With BEEF-vdW, we obtain for Pb substituting for Al in hexagonal AlC₂Zr₅ (P-6m2, no. 187) (sublattice concentration 1/4) a ΔE_sub of -0.12 eV.
With r2SCAN+D3(BJ), we obtain for Bi substituting for Se (next to 3 Ta) in ZrTaSe4 (P-3m1) (1 in 16) (remark: doubtful) a ΔE_sub of 1.98 eV.
With DFT-r2SCAN, we obtain for Cu substituting for Fe in orthorhombic FeNiO₄Sn (Imma, no. 74) (sublattice concentration 1/4) a ΔE_sub of 0.77 eV.
Calculations on Re substituting for V in A15 V3Ge (Pm-3n) (1 in 24) with DFT-PBEsol yield a ΔE_sub of -0.31 eV.
Calculations on Br substituting for P in La4GePTe2 (P2/m) (1 in 4) with r2SCAN+SOC (remark: doubtful: it includes the strain energy of another functional's geometry) yield a ΔE_sub of 0.22 eV.
With DFT-PBEsol, we obtain for Zr substituting for Sb (6-fold site) in Sb4Te3 (R-3m) (1 in 16) (remark: doubtful: it relaxed to a cell whose proportions differ from the given one's by over 8%) a ΔE_sub of -1.28 eV.
With SevenNet-l3i5 (machine-learned potential), we obtain for Sb substituting for Sn (site 4 of 5) in monoclinic ordered Sn₀.₄₃₇₅Ge₀.₁₂₅Si₀.₄₃₇₅ (P2, no. 3) (sublattice concentration 1/14) a ΔE_sub of 0.28 eV.
With r2SCAN-L, we obtain for Al substituting for W in 2H-Se₂W (sublattice concentration 1/8) (remark: doubtful: it includes the strain energy of another functional's geometry) a ΔE_sub of 2.33 eV.
Calculations on Fe substituting for Ir in tetragonal CoIrMn₄Si₂ (P-4m2, no. 115) (sublattice concentration 1/4) with DFT-r2SCAN (remark: doubtful) yield a ΔE_sub of 0.90 eV.
With PET-OMat-S (machine-learned potential), we obtain for Hf substituting for Sn in stannite Cu₂HgSe₄Sn (sublattice concentration 1/4) a ΔE_sub of -1.78 eV.
Calculations on O substituting for S (site 2 of 3) in Cu2ZnSiS4 (Pmn21) (1 in 16) with r2SCAN+D4 yield a ΔE_sub of -1.43 eV.
Calculations on Mo substituting for Cr in monoclinic Au₂CrPd₃ (C2/m, no. 12) (sublattice concentration 1/6) with DFT-PBEsol (remark: not the ground state; doubtful) yield a ΔE_sub of -0.15 eV.
With optB88-vdW, we obtain for Cl substituting for Se (site 3 of 3) in monoclinic PdSe₆Ta₂ (C2/m, no. 12) (sublattice concentration 1/30) (remark: doubtful: it includes the strain energy of another functional's geometry) a ΔE_sub of -0.80 eV.
With DFT-HSE06, we obtain for S substituting for O (site 1 of 3) in monoclinic Al₃Ga₂O₈ (C2/m, no. 12) (sublattice concentration 1/16) (remark: doubtful: this method may have relaxed the cell to another structure than the given one) a ΔE_sub of 3.39 eV.
Calculations on Ni substituting for Nb in hexagonal Nb₃S₄ (P6₃/m, no. 176) (sublattice concentration 1/12) with PET-OMat-S (machine-learned potential) yield a ΔE_sub of 2.09 eV.
Calculations on Na substituting for Nb in fergusonite LuNbO₄ (sublattice concentration 1/4) with rev-vdW-DF2 (remark: doubtful: it includes the strain energy of another functional's geometry) yield a ΔE_sub of 12.16 eV.
Calculations on Cu substituting for Ag (site 2 of 2) in trigonal AgAl₅ (P3m1, no. 156) (sublattice concentration 1/8) with DFT-PBEsol yield a ΔE_sub of 0.04 eV.
Calculations on Pb substituting for Al in cubic AlCTi₃ (Pm-3m, no. 221) (sublattice concentration 1/8) with r2SCAN+rVV10+SOC yield a ΔE_sub of 0.57 eV.
With DFT-HSE06, we obtain for Hf substituting for Eu in tetragonal EuFe₂Si₂ (I4/mmm, no. 139) (sublattice concentration 1/5) (remark: doubtful: it includes the strain energy of another functional's geometry) a ΔE_sub of 1.49 eV.
With DFT-r2SCAN, we obtain for Na substituting for Ca in orthorhombic CaGe₂O₅ (Pbam, no. 55) (sublattice concentration 1/4) a ΔE_sub of 5.75 eV.
Calculations on Ag substituting for Pt in orthorhombic Pt₂SnSr₅ (Fmmm, no. 69) (sublattice concentration 1/8) with BEEF-vdW (remark: doubtful: it includes the strain energy of another functional's geometry) yield a ΔE_sub of 1.45 eV.
Calculations on Al substituting for In in trigonal As₃Ga₄In₂Sb₃ (P31m, no. 157) (sublattice concentration 1/6) with DFT-HSE06 yield a ΔE_sub of -0.25 eV.
Calculations on Zn substituting for In in orthorhombic GeIn₂Pd₅ (Pbam, no. 55) (sublattice concentration 1/8) with DFT-HSE06 yield a ΔE_sub of 0.14 eV.
Calculations on Al substituting for In (site 2 of 2) in orthorhombic ordered In₀.₇₅Ga₀.₂₅As₀.₅Sb₀.₅ (Amm2, no. 38) (sublattice concentration 1/12) with PET-OMAD-S (machine-learned potential) yield a ΔE_sub of -0.31 eV.